First-principles data

## FrCdICl2 (space group P4/mmm)
PBEsol results
theoretical band gap: 0.7 eV

## SrPbCl4 (space group P4/mmm)
optB88-vdW results
hole mass (harmonic mean over directions): 1.412 m_e
shear modulus (Hill average): 12.35 GPa
Young's modulus (Hill average): 33.46 GPa
elastic constant C11: 54.30 GPa
elastic constant C12: 37.93 GPa

## B3N2P (space group I-4m2), ε_biax = -1.5% in the (110) plane
r²SCAN results
remark: without LO-TO splitting
top optical phonon: 1073 cm-1

## TiFeNiSi2 (space group I-4m2)
r²SCAN results
density of states within about 0.2 eV of the Fermi level: 0.577 states/eV per atom

## BaIr (space group R-3m), at 8 GPa
AM05 results
remark: doubtful
net moment: 0.0 μB/atom

## MgGaAsO (space group Pca2_1)
PBE0 results
theoretical smallest direct gap: 2.552 eV

## InNbF6 (space group Fm-3m)
N12 results
hole mass (harmonic mean over directions): 1.256 m_e

## L1₂-ordered Pt3Ag, +1.6% strain applied along the [001] axis
HSEsol results
density of states within about 0.2 eV of the Fermi level: 0.626 states/eV per atom
mean Fermi velocity: 5.642 10⁵ m/s
energy relative to the unstrained cell: 1.931 meV/atom
uniaxial stress, positive in tension: 2.353 GPa

## Sr2BaBN3 (space group P4/mmm)
vdW-DF3-opt2 results
volume: 19 Å³/atom

## ScMo5 (space group C2/m), pressurized to 3 GPa
HSE06 results
theoretical band gap: 0.0 eV

## Ta3AgAu (space group I4mm)
r2SCAN+SOC results
volume: 17 Å³/atom

## LuCuO2 (space group P63/mmc)
r2SCAN+D3(BJ) results
energy of formation: -2.6 eV/atom

## CsYSe2 (space group R3m)
HSE06 results
theoretical smallest direct gap: 3.305 eV

## Sr3Ta2O8 (space group R-3m)
SevenNet-0 (machine-learned potential) results
lowest optical phonon at the zone centre (negative if imaginary): -102.5 cm⁻¹

## Cu4SeO (space group P-43m)
r²SCAN results
remark: doubtful: the cell and its end members may not have kept one structure
energy of mixing from Cu2O and Cu2Se in the Pn-3m structure: -2.643 meV/atom

## MgCaZn3O5 (space group Imm2)
LDA results
mean electron mass: 0.27 m_e

## ordered In0.6Al0.4As (space group R3m), +1.5% strain applied along the [0001] axis
GW (G₀W₀@r2SCAN) results
theoretical band gap: 1.0 eV

## KNa2AuS2 (space group Pnnm)
PBEsol results
remark: without LO-TO splitting
top optical phonon: 376 cm-1

## TiZnB (space group P-3m1)
PBEsol results
lowest optical phonon at the zone centre (negative if imaginary): 95.04 cm⁻¹
resistivity from phonons at 300 K (in the basal plane): 25.78 μΩ cm
resistivity from phonons at 300 K (along c): 89.81 μΩ cm
electron-phonon coupling constant λ: 0.486
electrons' mean free path at 300 K: 6.778 nm

## BaEu3Zn2 (space group P4mm)
r²SCAN results
remark: without LO-TO splitting
top optical phonon: 119 cm-1

## CdSiN2 (space group I-42d)
PET-OMAD-S (machine-learned potential) results
volume: 12 Å³/atom

## Ba3P2O2S6 (space group P-3m1)
MACE-MPA-0+D3(BJ) (machine-learned potential) results
energy of formation: -1.8 eV/atom

## MgCdZn2Se2S2 (space group C2), ε_biax = -2.25% in the (001) plane
r²SCAN results
remark: without LO-TO splitting
top optical phonon: 371 cm-1

## Sc6Sn2O (space group Fm-3m)
PBEsol results
volume: 19 Å³/atom

## InB4P4Sb (space group I-4)
r²SCAN results
transverse speed of sound in a polycrystal: 4.818 km/s
elastic Debye temperature: 640.3 K

## Rb2HfCl4Br2 (space group I4/mmm)
r2SCAN+rVV10 results
volume: 30 Å³/atom

## Ca2MnAg3Ge4 (space group C222)
SevenNet-l3i5 (machine-learned potential) results
shear modulus (Hill average): 21.31 GPa
Young's modulus (Hill average): 57.29 GPa
highest zone-centre vibration of the computed cell: 221.8 cm⁻¹
energy of mixing from CaAg2Ge2 and CaMn2Ge2 in the I4/mmm structure: 5.273 meV/atom
Poisson's ratio (Hill average): 0.344
longitudinal speed of sound in a polycrystal: 3.817 km/s

## MgCd2Zn3Se6 (space group Cm)
PBEsol results
energy of formation: -0.7 eV/atom

## Rb2NaAuO (space group P4/mmm)
r²SCAN results
remark: doubtful
hole mass (harmonic mean over directions): 1.533 m_e

## MgZnSi2Sb3P (space group P1)
HSE06 results
lowest optical phonon at the zone centre (negative if imaginary): 62.12 cm⁻¹

## Sr3Al2MoO9 (space group P-3m1)
r2SCAN+D3(BJ)-ATM results
static permittivity: 24

## 1T-SnSe2 (space group P-3m1), ε_biax = -1.5% in the (0001) plane
evGW0@r2SCAN results
theoretical band gap: 1.4 eV
measured: unstrained SnSe2 (P-3m1): band gap = 1.03 eV